{"formula": "Ag3Tl2BiO6", "sg": "C2/m, no. 12", "case": "under biaxial strain of -0.8% in the (100) plane", "xc": "hybrid DFT (HSE06)", "theoretical smallest valence-to-conduction band gap at the same k-point [eV]": 2.529, "total energy per atom referenced to zero strain [meV/atom]": 0.724, "average in-plane stress (tensile positive) [GPa]": -0.853}
{"formula": "NaPbSeCl", "sg": "R3m, no. 160", "xc": "DFT (LDA)", "theoretical smallest valence-to-conduction band gap at the same k-point [eV]": 1.816}
{"formula": "ordered Mg0.5Zn0.5S0.25Te0.75", "sg": "Pmm2, no. 25", "xc": "PBEsol0+SOC", "theoretical smallest valence-to-conduction band gap at the same k-point [eV]": 2.531}
{"formula": "YSc3In2N6", "sg": "P3m1, no. 156", "case": "under biaxial strain of +3% in the (10-10) plane", "xc": "hybrid DFT (HSE06)", "theoretical smallest valence-to-conduction band gap at the same k-point [eV]": 1.926, "total energy per atom referenced to zero strain [meV/atom]": 27.23, "average in-plane stress (tensile positive) [GPa]": 11.23}
{"formula": "CsN3", "sg": "R-3m", "xc": "GW (G₀W₀@HSE06)", "theoretical smallest valence-to-conduction band gap at the same k-point [eV]": 7.019}
{"formula": "LaNbSe4", "sg": "P2/c", "xc": "hybrid DFT (HSE06)", "theoretical smallest valence-to-conduction band gap at the same k-point [eV]": 1.337}
{"formula": "delafossite AgAlO2", "sg": "R-3m, no. 166", "xc": "PBEsol+D3", "theoretical smallest valence-to-conduction band gap at the same k-point [eV]": 2.887}
{"formula": "GaBNAs", "sg": "P-6m2, no. 187", "case": "under biaxial strain of +0.5% in the (0001) plane", "xc": "LDA (VWN)", "remark": "doubtful: the gap is so narrow that the bands may be crossed or inverted", "theoretical smallest valence-to-conduction band gap at the same k-point [eV]": 0.298}